First-principles data

| compound | space group | theory | remark | result |
|---|---|---|---|---|
| orthorhombic NiPr2O4 | Cmce | HSE06 | 4f levels left out | computed minimum direct band gap 4.05 eV |
| Na3Ag3MgBr8 | R-3m | HSE06 | - | computed minimum direct band gap 3.82 eV; computed fundamental gap including spin–orbit effects 3.73 eV |